Task: estimate the r2SCAN + T-matrix and Boltzmann transport result for W on C's site in 4H-SiC in P63mc (4H polytype, hexagonal (h) C site, charge +3, 1 unpaired electron, W relaxed off the site, like an interstitial beside a vacancy, no free-carrier scattering, 1e20 defects/cm³, 300 K, relaxation-time approximation) (remark: this method missed its lab check on dopants that give free carriers; the defect's scattering is probably a little low; leaves out scattering by the defect's spin or reorientation).
Answer: upper cutoff frequency for 50% of the cumulative phonon thermal conductivity 2.1 THz and phonon MFP at 50% thermal conductivity accumulation 700 nm

Task: estimate the HSE06 (partly with r2SCAN force constants) + T-matrix and Boltzmann transport result for an interstitial iron atom (Fe_i) in α-Al2O3 in R-3c, no. 167 (charge state 0, 2 unpaired spins, defect concentration 1e20 cm⁻³, at 300 K in the relaxation time approximation) (remark: the same calculation in r2SCAN missed its lab check; leaves out scattering by the defect's spin or reorientation; may not be converged in the phonon mesh).
Answer: upper cutoff frequency for 50% of the cumulative phonon thermal conductivity 4.5 THz and phonon MFP at 50% thermal conductivity accumulation 36 nm

Q: What does r2SCAN + T-matrix and Boltzmann transport give for an interstitial zinc atom (Zn_i) in zinc-blende AlP in F-43m, no. 216 (q = +2, defect density 1×10²⁰ cm⁻³, RTA at 300 K, without phonon-carrier scattering) (remark: this method missed its lab check on dopants that give free carriers; the defect's scattering is probably a little low)?
A: The upper cutoff frequency for 50% of the cumulative phonon thermal conductivity is 2.1 THz and the phonon MFP at 50% thermal conductivity accumulation is 250 nm.

Q: What does r2SCAN + T-matrix and Boltzmann transport give for beryllium-site antimony (Sb_Be) in wurtzite BeO in P63mc, no. 186 (q = +3, defect density 1×10²⁰ cm⁻³, RTA at 300 K, without phonon-carrier scattering) (remark: this method missed its lab check on dopants that give free carriers; the defect's scattering is probably a little low; its structure depends on the supercell's size)?
A: The upper cutoff frequency for 50% of the cumulative phonon thermal conductivity is 10 THz and the phonon MFP at 50% thermal conductivity accumulation is 27 nm.

Q: What does r2SCAN + T-matrix and Boltzmann transport give for oxygen-site sulfur (S_O) in beta-Ga2O3 in C2/m, no. 12 (off-site S on a threefold O site with two octahedral Ga neighbors, q = +2, 1×10²⁰ cm⁻³ defects, no phonon scattering by free carriers, RTA at T = 300 K) (remark: this method missed its lab check on dopants that give free carriers; the defect's scattering is probably a little low)?
A: The upper cutoff frequency for 50% of the cumulative phonon thermal conductivity is 2.0 THz and the phonon MFP at 50% thermal conductivity accumulation is 88 nm.

Task: estimate the PBEsol (partly with r2SCAN force constants) + T-matrix and Boltzmann transport result for an interstitial iron atom (Fe_i) in BN in F-43m, no. 216 (q = -1, S = 1/2, n_def = 1 × 10²⁰ cm⁻³, T = 300 K, RTA solution, no scattering by free electrons or holes) (remark: the same calculation in r2SCAN missed its lab check on dopants that give free carriers; the defect's scattering is probably a little low; leaves out scattering by the defect's spin or reorientation; may not be converged in the phonon mesh; from a small supercell, whose images affect the defect strongly; sensitive to a small gap between the defect's levels).
Answer: upper cutoff frequency for 50% of the cumulative phonon thermal conductivity 9.5 THz and phonon MFP at 50% thermal conductivity accumulation 60 nm

Task: estimate the HSE06 (partly with r2SCAN force constants) + T-matrix and Boltzmann transport result for an interstitial argon atom (Ar_i) in diamond (C) (defect charge q = 0, n_def = 1 × 10^20 cm^-3, T = 300 K, RTA solution) (remark: the same calculation in r2SCAN missed its lab check; from a small supercell, whose images affect the defect strongly).
Answer: upper cutoff frequency for 50% of the cumulative phonon thermal conductivity 4.8 THz and phonon MFP at 50% thermal conductivity accumulation 2400 nm

Task: estimate the r2SCAN + T-matrix and Boltzmann transport result for gallium-site nickel (Ni_Ga) in ZB GaAs (charge state 0, 3 unpaired spins, defect concentration 1e20 cm⁻³, at 300 K in the relaxation time approximation) (remark: this method missed its lab check; leaves out scattering by the defect's spin or reorientation).
Answer: upper cutoff frequency for 50% of the cumulative phonon thermal conductivity 1.7 THz and phonon MFP at 50% thermal conductivity accumulation 180 nm

Q: What does HSE06 (partly with r2SCAN force constants) + T-matrix and Boltzmann transport give for oxygen-site phosphorus (P_O) in monoclinic HfO2 in P21/c, no. 14 (threefold-coordinated O site, charge state +1, P relaxed off-site into an interstitial–vacancy-like configuration, free-carrier scattering neglected, defect concentration 1×10²⁰ cm⁻³, T = 300 K, RTA) (remark: the same calculation in r2SCAN missed its lab check on dopants that give free carriers; the defect's scattering is probably a little low; the host's anharmonic force constants fit less well than usual)?
A: The upper cutoff frequency for 50% of the cumulative phonon thermal conductivity is 2.1 THz and the phonon MFP at 50% thermal conductivity accumulation is 37 nm.

Q: What does r2SCAN + T-matrix and Boltzmann transport give for an interstitial phosphorus atom (P_i) in MgO in Fm-3m, no. 225 (q = -1, defect density 1×10²⁰ cm⁻³, RTA at 300 K, without phonon-carrier scattering) (remark: this method missed its lab check on dopants that give free carriers; the defect's scattering is probably a little low)?
A: The upper cutoff frequency for 50% of the cumulative phonon thermal conductivity is 5.9 THz and the phonon MFP at 50% thermal conductivity accumulation is 22 nm.

Q: What does PBEsol (partly with r2SCAN force constants) + T-matrix and Boltzmann transport give for Er on In's site in bixbyite In2O3 in Ia-3 (C2-symmetric In site, charge +2, no free-carrier scattering, 1e20 defects/cm³, 300 K, relaxation-time approximation) (remark: the same calculation in r2SCAN missed its lab check on dopants that give free carriers; the defect's scattering is probably a little low)?
A: The upper cutoff frequency for 50% of the cumulative phonon thermal conductivity is 1.2 THz and the phonon MFP at 50% thermal conductivity accumulation is 150 nm.

Task: estimate the r2SCAN + T-matrix and Boltzmann transport result for Cu on Ga's site in wurtzite GaN in P63mc (neutral, 2 unpaired electrons, 1e20 defects/cm³, 300 K, relaxation-time approximation) (remark: this method missed its lab check; leaves out scattering by the defect's spin or reorientation; rough, as its electronic state depends on the k-points).
Answer: upper cutoff frequency for 50% of the cumulative phonon thermal conductivity 2.5 THz and phonon MFP at 50% thermal conductivity accumulation 340 nm

Task: estimate the PBEsol (partly with r2SCAN force constants) + T-matrix and Boltzmann transport result for Cd on Si's site in beta-Si3N4 in P63/m (charge -2, no free-carrier scattering, 1e20 defects/cm³, 300 K, relaxation-time approximation) (remark: the same calculation in r2SCAN missed its lab check on dopants that give free carriers; the defect's scattering is probably a little low; this method makes the pure crystal's conductivity far too high).
Answer: upper cutoff frequency for 50% of the cumulative phonon thermal conductivity 4.7 THz and phonon MFP at 50% thermal conductivity accumulation 35 nm

Q: What does r2SCAN + T-matrix and Boltzmann transport give for boron-site sodium (Na_B) in cubic BAs in F-43m, no. 216 (q = -2, Na relaxed off-site to a vacancy–interstitial-like geometry, no electron–phonon scattering, defect density 1e20 cm⁻³, T = 300 K, relaxation time approximation) (remark: this method missed its lab check on dopants that give free carriers)?
A: The upper cutoff frequency for 50% of the cumulative phonon thermal conductivity is 1.5 THz and the phonon MFP at 50% thermal conductivity accumulation is 1400 nm.

Task: estimate the PBEsol (partly with r2SCAN force constants) + T-matrix and Boltzmann transport result for tellurium-site germanium (Ge_Te) in ZnTe in F-43m, no. 216 (q = -2, defect density 1×10²⁰ cm⁻³, RTA at 300 K, without phonon-carrier scattering) (remark: the same calculation in r2SCAN missed its lab check on dopants that give free carriers; the defect's scattering is probably a little low; the change in the bonds probably reaches beyond the atoms calculated).
Answer: upper cutoff frequency for 50% of the cumulative phonon thermal conductivity 0.88 THz and phonon MFP at 50% thermal conductivity accumulation 530 nm